Calculated properties

At the r2SCAN level, intermetallic Mg8Au2Ga (space group Immm) shows a density of states at the Fermi level with spin-orbit coupling of 0.28 per eV per atom.
At the r2SCAN level, intermetallic InGa2Sn (space group P4/mmm) shows a density of states at the Fermi level with spin-orbit coupling of 0.44 per eV per atom.
According to r2SCAN, intermetallic Sr2Ir3InSn4 (space group P-4m2) has a density of states at the Fermi level with spin-orbit coupling of 0.59 per eV per atom.
According to r2SCAN, Sr2Au3Ga6 (space group P-62m) has a density of states at the Fermi level with spin-orbit coupling of 0.36 per eV per atom.
At the r2SCAN level, intermetallic TiPt12Sn3 (space group P4/mmm) shows a density of states at the Fermi level with spin-orbit coupling of 0.32 per eV per atom.
According to r2SCAN, intermetallic BaAuIn (space group P-62m) has a density of states at the Fermi level with spin-orbit coupling of 0.62 per eV per atom.
At the r2SCAN level, intermetallic Hf2PdZn16 (space group R3m) shows a density of states at the Fermi level with spin-orbit coupling of 0.27 per eV per atom.
At the r2SCAN level, Ca2LaAu (space group Cmcm) shows a density of states at the Fermi level with spin-orbit coupling of 1.00 per eV per atom.
At the r2SCAN+rVV10 level, BiLa4SeS2 (space group P2/m) shows a density of states at the Fermi level with spin-orbit coupling of 0.46 per eV per atom.
According to r2SCAN, intermetallic Pt2AgSn4 (space group R-3m) has a density of states at the Fermi level with spin-orbit coupling of 0.33 per eV per atom.
At the r2SCAN+U+rVV10 level, CsPb3Cu4Cl12 (cesium lead copper chloride) (space group R32) shows a density of states at the Fermi level with spin-orbit coupling of 0.32 per eV per atom.
At the r2SCAN level, intermetallic VWIr6 (space group P-6m2) shows a density of states at the Fermi level with spin-orbit coupling of 0.47 per eV per atom and a cohesive energy Ec including the spin-orbit interaction of 6.78 eV/atom.